{"formula": "tetragonal YPd₉Ag₂", "sg": "P4/mmm", "xc": "r²SCAN", "mean Bader basin volume (Y) [Å³]": 12.9, "mean Bader basin volume (Pd) [Å³]": 16.6, "mean Bader basin volume (Ag) [Å³]": 15.1}
{"formula": "Ta2NbSe6", "sg": "C2/m", "xc": "r2SCAN+rVV10", "mean Bader basin volume (Ta) [Å³]": 13.3, "mean Bader basin volume (Nb) [Å³]": 13.8, "mean Bader basin volume (Se) [Å³]": 27.3}
{"formula": "orthorhombic TlAcMn₂O₆", "sg": "Imm2", "xc": "r2SCAN+U", "mean Bader basin volume (Tl) [Å³]": 17.0, "mean Bader basin volume (Mn) [Å³]": 7.3, "mean Bader basin volume (Ac) [Å³]": 19.4, "mean Bader basin volume (O) [Å³]": 11.5}
{"formula": "triclinic K₂VSe₃", "sg": "P-1", "xc": "r2SCAN+rVV10", "mean Bader basin volume (K) [Å³]": 22.1, "mean Bader basin volume (V) [Å³]": 11.5, "mean Bader basin volume (Se) [Å³]": 41.6}